Ge4Si (Cm) was studied in r2SCAN meta-GGA, where its unit-cell parameter a equals 13.18 Å, its b equals 3.975 Å and its unit cell dimension c equals 9.734 Å.
Ag_{In} in PdAu4In2 (Cmmm) (substitution level 1/8) was studied in r2SCAN meta-GGA, where its unit-cell parameter a equals 7.751 Å, its b equals 8.627 Å, its unit cell dimension c equals 4.020 Å, its ⟨d⟩ from the doped site to its 10 NNs equals 2.910 Å and its lattice volume change on a per-atom basis equals -0.630 %.
Within r2SCAN meta-GGA, F_{O} (site 5 of 5) in clinohedrite (CaH2ZnSiO5) (substitution level 1/20) is found to have a unit-cell parameter a of 5.124 Å, a b of 16.02 Å, a unit cell dimension c of 5.459 Å, a ⟨d⟩ from the doped site to its 2 NNs of 1.985 Å and a lattice volume change on a per-atom basis of 2.084 %.
CaSb (R3m) was studied in r2SCAN meta-GGA, where its unit-cell parameter a equals 4.886 Å, its unit cell dimension c equals 19.20 Å, its density equals 4.061 g/cm^3, its average nearest-neighbor distance equals 3.077 Å and its shortest nearest-neighbor distance equals 2.962 Å.
A sheet of Mo2SSeTe2 was studied in r2SCAN meta-GGA, where its unit-cell parameter a equals 3.397 Å, its b equals 5.849 Å and its vertical distance between the top and bottom atoms equals 3.801 Å.
Within r2SCAN meta-GGA, Pt_{Co} in Fe3Co4Ge (P4/mmm) (substitution level 1/16) is found to have a unit-cell parameter a of 4.058 Å, a unit cell dimension c of 5.731 Å, a ⟨d⟩ from the doped site to its 8 NNs of 2.561 Å and a lattice volume change on a per-atom basis of 2.014 %.
Co_{Mn} in VCr2Mn (I4/mmm) (substitution level 1/8) was studied in r2SCAN meta-GGA (remark: doubtful: the cells may be in different spin or electronic states, so their differences needn't come from the stated change), where its unit-cell parameter a equals 4.209 Å, its unit cell dimension c equals 11.81 Å, its ⟨d⟩ from the doped site to its 8 NNs equals 2.554 Å and its lattice volume change on a per-atom basis equals 13.94 %.
Within r2SCAN+D3(BJ), HfSSe (P3m1) is found to have a unit-cell parameter a of 3.682 Å and a unit cell dimension c of 30.17 Å.